DFT results

formula; symmetry; system; theory; remark; density of electronic states g(E) within roughly 0.4 eV on either side of the Fermi level [states/eV per atom]
Ca2Ir3Si; R-3m; v_Ir (q = 0), 24-atom cell; optB86b-vdW; -; 0.574
ZrNi2Al5; C2/m; Hf substituting for Zr, 1 in 4; r2SCAN; doubtful; 0.284